Simulation summary

We ran r2SCAN+rVV10 on orthorhombic Ag<sub>2</sub>CsPS<sub>4</sub> (Ama2, no. 40) and found that its net magnetization is 0.0 Bohr magnetons per atom. We ran r2SCAN+rVV10 on orthorhombic GaK<sub>2</sub>Sb<sub>2</sub> (Pnma, no. 62) and found that its net magnetization is 0.0 Bohr magnetons per atom. We ran optB86b-vdW on K3Sb (P63/mmc) and found that its net magnetization is 0.0 Bohr magnetons per atom. When orthorhombic Br<sub>4</sub>Cl<sub>3</sub>F (Amm2, no. 38) is calculated with r2SCAN+rVV10, the net magnetization is 0.0 Bohr magnetons per atom. When trigonal NbPb<sub>4</sub>Se<sub>2</sub> (P3m1, no. 156) is calculated with r2SCAN+rVV10, the net magnetization is 0.0 Bohr magnetons per atom. When Sb2Se2S (R-3m) is calculated with r2SCAN, the net magnetization is 0.0 Bohr magnetons per atom. We ran r2SCAN+rVV10 on ZrSb3 (Im-3m) and found that its net magnetization is 0.0 Bohr magnetons per atom. We ran HSE06 on Hg2Si2O5 (P1) and found that its net magnetization is 0.0 Bohr magnetons per atom. We ran PBEsol on tetragonal Rb<sub>2</sub>S<sub>4</sub>SnZn (I-4, no. 82) and found that its net magnetization is 0.0 Bohr magnetons per atom. When Na6CdTe4 (P63mc) is calculated with r2SCAN+rVV10, the net magnetization is 0.0 Bohr magnetons per atom. When orthorhombic AsBiCa<sub>2</sub>Zn (Cmc2<sub>1</sub>, no. 36) is calculated with r2SCAN, the net magnetization is 0.0 Bohr magnetons per atom. When lithium azide (LiN<sub>3</sub>) (C2/m, no. 12) is calculated with r2SCAN, the net magnetization is 0.0 Bohr magnetons per atom. When Ni3RuAl4 (Im-3m) is calculated with r2SCAN, the net magnetization is 0.0 Bohr magnetons per atom. We ran HSE06 on monoclinic AlN<sub>2</sub>P (Cc, no. 9) and found that its net magnetization is 0.0 Bohr magnetons per atom. We ran r2SCAN on tetragonal CdLuPd<sub>2</sub> (P4/mmm, no. 123) and found that its net magnetization is 0.0 Bohr magnetons per atom. When trigonal Cs<sub>2</sub>F<sub>6</sub>LiRh (P-3m1, no. 164) is calculated with r2SCAN+rVV10, the net magnetization is 0.0 Bohr magnetons per atom. We ran r2SCAN+rVV10 on hexagonal F<sub>6</sub>K<sub>2</sub>Th (P-62m, no. 189) and found that its net magnetization is 0.0 Bohr magnetons per atom. When cubic AlCsF<sub>6</sub>Rb<sub>2</sub> (F-43m, no. 216) is calculated with r2SCAN, the net magnetization is 0.0 Bohr magnetons per atom. We ran r2SCAN on trigonal CdLiPb<sub>2</sub>Tb<sub>2</sub> (P3m1, no. 156) (remark: 4f moments left out) and found that its net magnetization is 0.0 Bohr magnetons per atom. When hexagonal HgIn<sub>2</sub>Se<sub>2</sub>Ta (P-6m2, no. 187) is calculated with r2SCAN+rVV10, the net magnetization is 0.0 Bohr magnetons per atom. We ran r2SCAN+rVV10 on trigonal Se<sub>7</sub>Sn<sub>4</sub>Te (P3m1, no. 156) and found that its net magnetization is 0.0 Bohr magnetons per atom. We ran r2SCAN on monoclinic antimony trioxide (P2<sub>1</sub>/c, no. 14) and found that its net magnetization is 0.0 Bohr magnetons per atom. When orthorhombic Ag<sub>2</sub>Sn (Pnma, no. 62) is calculated with r2SCAN, the net magnetization is 0.0 Bohr magnetons per atom. We ran r2SCAN on K2LaNb2O7 (I4/mmm) and found that its net magnetization is 0.0 Bohr magnetons per atom. We ran r2SCAN+D3 on rhombohedral As<sub>2</sub>S<sub>2</sub>Ta (R3m, no. 160) and found that its net magnetization is 0.1 Bohr magnetons per atom. When trigonal CMg<sub>6</sub>SiTi<sub>2</sub> (P3m1, no. 156) is calculated with r2SCAN, the net magnetization is 0.0 Bohr magnetons per atom. We ran r2SCAN on monoclinic Ni<sub>4</sub>P<sub>16</sub>V (C2/c, no. 15) and found that its net magnetization is 0.0 Bohr magnetons per atom. We ran r2SCAN+rVV10 on trigonal Cl<sub>6</sub>KLaMg (P3, no. 143) and found that its net magnetization is 0.0 Bohr magnetons per atom. We ran r2SCAN on α-NaOH (Cmcm) and found that its net magnetization is 0.0 Bohr magnetons per atom. When orthorhombic Cu<sub>2</sub>InZn (Pnma, no. 62) is calculated with r2SCAN, the net magnetization is 0.0 Bohr magnetons per atom. We ran r2SCAN+rVV10 on Ra2MgCl6 (I4/m) and found that its net magnetization is 0.0 Bohr magnetons per atom. We ran vdW-DF3-opt2 on trigonal Ge<sub>4</sub>PbS<sub>5</sub> (P3m1, no. 156) and found that its net magnetization is 0.0 Bohr magnetons per atom.